With r²SCAN, we obtain for Sc2Zn16Si (R3m) a formation enthalpy of -0.18 eV atom⁻¹.
Calculations on InLa₃ (No. 194) with r²SCAN (remark: metallic, and in good metals electrons carry most of the heat) yield a ratio of bulk modulus to shear modulus of 2.23, a longitudinal speed of sound of 2.99 km/s, a shear sound velocity of 1.58 km/s, an average sound speed v_avg of 1.77 km/s, a Debye characteristic temperature of 164 K and a minimum phonon thermal conductivity of 0.33 W/(m K).
Calculations on LaCoAl5 (P4/mmm) with r²SCAN yield a La 5d PDOS per atom integrated over occupied states of 3.0, an occupied La 5d band center relative to the Fermi level of -2.43 eV, a La 4f PDOS per atom integrated over occupied states of 0.1, an occupied La 4f band center relative to the Fermi level of -1.51 eV, a Co 3d PDOS per atom integrated over occupied states of 8.0 and an occupied Co 3d band center relative to the Fermi level of -1.72 eV.
Calculations on ULi₇O₆ (No. 146) with r2SCAN+U shifted to the HSE06 gap yield a refractive index at 589 nm (E ⊥ c) of 1.80 and a refractive index along the c axis at 589 nm of 1.85.